DFT results

MeNH2 adsorbed on Si(100)-(2×1), with one Cl on each dimer atom, 0.85 intact molecules per nm² | r²SCAN+rVV10 (remark: not checked against measurements) | adsorption energy, defined as E(adsorbate/surface) − E(surface) − E(free adsorbate): -0.40 eV
rearranged form of amorphous SiO2 with F, one impact of a neutral 35 eV Ar atom, θ = 0° from the surface normal, impact parameter b = 0.56 Å (F, depth 1.4 Å) and 0.92 Å (Si, depth 2.3 Å), T$_{slab}$ = 0 K, depth = 0 at the topmost host atom, negative above | r²SCAN molecular dynamics (remark: the total energy wasn't well conserved; one trajectory, not a mean; a learned potential made the glass) | change in potential energy ΔU at t = 37.8 fs: 16.51 eV | change in potential energy ΔU at t = 53.8 fs: 16.62 eV | change in potential energy ΔU at t = 122.9 fs: 21.58 eV | change in potential energy ΔU at t = 211.4 fs: 18.65 eV | change in potential energy ΔU at t = 327.9 fs: 16.35 eV | change in potential energy ΔU at t = 453.9 fs: 14.18 eV
erbium-doped wurtzite AlN (4.17% of cation sites), fully relaxed, single Al$_{46}$Er$_{2}$N$_{48}$ SQS | r²SCAN+rVV10 | mean basal-plane Born effective charge of Al (⊥ c): 2.54 e | mean Born dynamical charge of Al along [0001] or [001] (c axis): 2.69 e | mean basal-plane Born effective charge of Er (⊥ c): 2.99 e | mean Born dynamical charge of Er along [0001] or [001] (c axis): 3.18 e | mean basal-plane Born effective charge of N (⊥ c): -2.56 e | mean Born dynamical charge of N along [0001] or [001] (c axis): -2.71 e
gas-phase dissociative electron attachment e⁻ + GeHEt3 → GeEt3 + H⁻ | PBE0-D3(BJ)//ωB97X-D3(BJ) (remark: not checked against measurements) | 0 K thermochemical threshold energy: 2.89 eV
a-InGaZnO$_{4}$ at a low density of 5.53 g/cm³, O atom (bonded to 1 In and 2 Ga at 1.87 to 2.20 Å), pristine structure from quench run 6 | r²SCAN with semicore states (remark: such values missed their lab check; a learned potential made the glass) | C_Q(¹⁷O): 6.06 MHz
I abstraction from SiI$_{2}$OC(CH$_{3}$)(CHC(CH$_{3}$)(O))* by the Ru/Si-terminated CsCl-type RuSi(110) surface to give SiIOC(CH$_{3}$)(CHC(CH$_{3}$)(O))* and I* | r²SCAN+rVV10//rev-vdW-DF2 (remark: not checked against measurements) | surface reaction energy ΔE, each adsorbate in its own cell: -0.16 eV
splitting of Al(CH$_{3}$)$_{3}$I* into co-products Al(CH$_{3}$)$_{2}$I* and CH$_{3}$* on the (111) face of copper | rev-vdW-DF2 | stretched Al-C bond length in the TS geometry (bond breaking): 3.35 Å | magnitude of the imaginary frequency at the transition state in the rigid-slab approximation: 28 cm^-1 | q$_{ads}$(TS), net Bader charge: -0.26 e | change in forward activation energy on including zero-point energy: 0.01 eV
Ca-Hf co-doped wurtzite AlN with 16.7% Ca and 16.7% Hf on the cation sites, fully relaxed, single Al$_{32}$Ca$_{8}$Hf$_{8}$N$_{48}$ SQS | HSE06 | longitudinal acoustic velocity along c (open circuit): 7.16 km/s